Calculated properties

We ran GW (G₀W₀@LDA) on rutile germanium dioxide [P4$_{2}$/mnm] and found that its computed band gap is 3.66 eV. Experiment gives GeO2 (P42/mnm) a band gap of 4.6 eV (rutile).
We ran DFT (LDA) on monoclinic Al$_{3}$In$_{3}$Au$_{2}$Co$_{2}$ [Pm] (remark: doubtful) and found that its density of states within about 0.2 eV of the Fermi level is 0.350 states/eV per atom.
When monoclinic ZrI$_{4}$ (zirconium tetraiodide) [P2/c] (+1.2% uniaxial strain parallel to [100]) is calculated with DFT-HSE06, the computed smallest direct gap is 2.603 eV.
When cubic Zn$_{3}$Mo [Pm$\bar{3}$m] (using the TiZn$_{3}$ cell parameters) is calculated with DFT-PBE, the density of states within about 0.2 eV of the Fermi level is 0.270 states/eV per atom, the shear modulus (Hill average) is 65.68 GPa, the Young's modulus (Hill average) is 164.4 GPa, the elastic constant C11 is 175.6 GPa, the elastic constant C12 is 77.73 GPa and the elastic constant C44 is 80.00 GPa.
When orthorhombic Li$_{2}$SiO$_{3}$ (lithium metasilicate) [Cmc2$_{1}$] ((001) plane strained biaxially by -1.2%) is calculated with rev-vdW-DF2, the hole mass (harmonic mean over directions) is 2.642 m_e, the energy relative to the unstrained cell is 1.429 meV/atom and the mean in-plane stress, positive in tension is -1.956 GPa.
When orthorhombic Ti$_{3}$TaSi$_{4}$ [Pmmm] (uniaxial ε_[100] = +1.6%, ε$_{⊥}$ = 0) is calculated with DFT-PBE, the computed band gap is 0.00 eV.
We ran PET-OMat-S (machine-learned potential) on trigonal ordered Ga$_{0.5}$Al$_{0.5}$N [P3m1] ((0001) plane strained biaxially by +0.8%) and found that its energy relative to the unstrained cell is 1.914 meV/atom and its mean in-plane stress, positive in tension is 3.323 GPa.
When an ultrathin sheet of GaFeO$_{2}$Cl$_{2}$ is calculated with rSCAN (remark: doubtful), the ionization potential is 7.40 eV.
When tetragonal SnSi$_{5}$ [I$\bar{4}$m2] (-1.2% uniaxial strain parallel to [100]) is calculated with GFN1-xTB (tight binding), the energy relative to the unstrained cell is 1.150 meV/atom and the uniaxial stress, positive in tension is -1.307 GPa.
We ran vdW-DF-cx on an ultrathin sheet of Bi (bismuth) (remark: doubtful: the k-points may have missed a band edge, or a crossing of bands) and found that its ionization potential is 3.89 eV.
When Ru2Ir2Cu3Al7 [P4mm] is calculated with DFT-PBE, the computed band gap is 0.00 eV.
When orthorhombic ordered Ge$_{0.25}$Si$_{0.75}$O$_{2}$ [Pmmm] (-0.5% uniaxial strain parallel to [001]) is calculated with DFT-PBEsol, the electron effective mass is 0.43 m_e.
We ran rigid-ion Morse (force field) on Ruddlesden-Popper strontium orthotitanate (+1% uniaxial strain parallel to [100]) and found that its energy relative to the unstrained cell is 0.591 meV/atom and its uniaxial stress, positive in tension is 1.350 GPa.
We ran PBE+D3(BJ) on trigonal MoWS$_{2}$Se$_{2}$ [P3m1] (uniaxial ε_[11$\bar{2}$0] = +2%, ε$_{⊥}$ = 0) and found that its energy relative to the unstrained cell is 4.651 meV/atom and its uniaxial stress, positive in tension is 4.044 GPa.
When trigonal ordered InSe$_{0.75}$S$_{0.25}$ [P3m1] ((0001) in-plane biaxial strain of +1.5%, no out-of-plane cell relaxation) is calculated with PBE+D3(BJ) (remark: doubtful: the gap is so narrow that the bands may be inverted), the hole mass (harmonic mean over directions) is 0.110 m_e.
When rhombohedral Sn$_{2}$NiPtZr$_{2}$ [R3m] (+1.5% uniaxial strain parallel to [1$\bar{1}$00]) is calculated with DFT-r2SCAN, the hole mass (harmonic mean over directions) is 0.528 m_e.
When TaMo3N4 [R-3m] is calculated with PET-OMat-S (machine-learned potential), the volume is 10.4 Å³/atom.
We ran PET-MAD-S 1.6+D3(BJ) (machine-learned potential) on Ca2Cl3Br [P3m1] and found that its formation energy is -2.72 eV/atom.
When orthorhombic ZrSiO$_{4}$ (zirconium silicate) [C222$_{1}$] (using the GeSiO$_{4}$ cell parameters) is calculated with DFT-PBE, the mean distance to the nearest neighbour is 1.733 Å and the mean distance from the Zr site to its 4 nearest neighbours is 1.974 Å.
We ran WC on La2BiAlO6 [P4/mmm] (remark: doubtful: it includes the strain energy of another functional's geometry) and found that its formation energy is -2.41 eV/atom.
We ran r²SCAN+rVV10 on cubic SnAgPtMn [F$\bar{4}$3m] and found that its density of states within about 0.2 eV of the Fermi level is 0.321 states/eV per atom, its mean Fermi velocity is 7.541 10⁵ m/s, its spin polarisation near the Fermi level is -9.21 % and its largest spin moment on one atom is 4.090 μB.
We ran DFT-PBEsol on wurtzite aluminum arsenide [P6$_{3}$mc] and found that its lattice constant a is 4.011 Å, its lattice constant c is 6.591 Å, its density is 3.685 g/cm³, its mean distance to the nearest neighbour is 2.459 Å and its shortest distance from Al to another atom is 2.459 Å. Experimentally, AlAs (phase not stated) has a density of 3760 kg/m³ (4 K).
When YLuF6 [P2/m] is calculated with LAK, the volume is 14.1 Å³/atom.
When monoclinic Ga$_{2}$In$_{2}$PAs$_{3}$ [Pm] is calculated with SCAN (remark: doubtful: it includes the strain energy of another functional's geometry), the formation energy is -0.33 eV/atom.
When orthorhombic GaIn$_{3}$Te$_{3}$Se [Immm] (+0.8% uniaxial strain parallel to [100]) is calculated with DFT (LDA), the density of states within about 0.2 eV of the Fermi level is 0.424 states/eV per atom.
We ran WC on CdAl2S4 [Fd-3m] (on the lattice of ZnAl2S4) and found that its electron effective mass is 0.45 m_e.
We ran DFT-PBE on hexagonal Co$_{3}$Mo [P$\bar{6}$m2] and found that its magnetic moment is 1.04 μB/atom.
When monoclinic AlGa$_{2}$In$_{3}$As$_{6}$ [Cm] is calculated with DFT-r2SCAN, the hole mass (harmonic mean over directions) is 0.096 m_e.
When RhCo4Ni [P3m1] (+2.25% uniaxial strain along [1-100]) is calculated with DFT-PBEsol, the volume is 11.2 Å³/atom.
When Pt3Cd3In2 [Pmm2] is calculated with DFT-PBE, the density of states within about 0.2 eV of the Fermi level is 0.344 states/eV per atom.
When beta-tin nitride [P6$_{3}$/m] is calculated with MACE-MPA-0 (machine-learned potential), the lowest optical phonon at the zone centre (negative if imaginary) is -47.71 cm⁻¹.
When hexagonal Li$_{3}$N (lithium nitride) [P6/mmm] ((0001) plane strained biaxially by +2%) is calculated with DFT-r2SCAN (remark: without LO-TO splitting), the highest zone-center phonon is 689 cm-1.